Q: What does r2SCAN-D4//ωB97X-D3(BJ) give for the gas-phase dissociative ionization e⁻ + LaMe2(OH) → LaMe2 + OH⁺ + 2 e⁻ (remark: not checked against measurements)?
A: The thermochemical threshold energy at 0 K is 18.11 eV.

Q: What does CCSD(T)//ωB97X-D3(BJ) give for the gas-phase dissociative ionization e⁻ + BMe(OEt) → BMe + OEt⁺ (rearranged) + 2 e⁻ (remark: not checked against measurements)?
A: The thermochemical threshold energy at 0 K is 10.91 eV.

Q: What does ωB97M-V//ωB97X-D3(BJ) give for the gas-phase ion-pair formation e⁻ + IrCp(PF3) → Ir(PF3)⁺ + Cp⁻ + e⁻ (remark: not checked against measurements; a ground state's spin is unsure)?
A: The thermochemical threshold energy at 0 K is 9.66 eV.

Task: estimate the r2SCAN-D4//ωB97X-D3(BJ) result for dissociative ionization of gaseous GeS by electron impact to give Ge + S⁺ + 2 e⁻ (remark: not checked against measurements; an atom's spin-orbit lowering may be too small).
Answer: thermochemical threshold energy at 0 K 16.07 eV

Q: What does r2SCAN-D4//ωB97X-D3(BJ) give for the gas-phase dissociative ionization e⁻ + BMe2F → BMeF + CH3⁺ + 2 e⁻ (remark: not checked against measurements)?
A: The thermochemical threshold energy at 0 K is 14.34 eV.

Q: What does r2SCAN-D4//ωB97X-D3(BJ) give for Br⁻ formation from gas-phase RuBr by electron attachment with loss of atomic Ru (remark: not checked against measurements; includes a large, rough spin-orbit shift; an atom's spin-orbit lowering may be too small)?
A: The thermochemical threshold energy at 0 K is -0.02 eV.

Task: estimate the PBE0-D3(BJ)//ωB97X-D3(BJ) result for Cl atom elimination upon electron attachment to isolated GaCl3(C2H4) yielding GaCl2(C2H4)⁻ as fragments held weakly together (remark: not checked against measurements).
Answer: thermochemical threshold energy at 0 K 1.39 eV

Task: estimate the PBE0-D3(BJ)//ωB97X-D3(BJ) result for the gas-phase dissociative ionization e⁻ + GeH2Et2 → GeH2Et + C2H5⁺ + 2 e⁻ (remark: not checked against measurements).
Answer: thermochemical threshold energy at 0 K 11.24 eV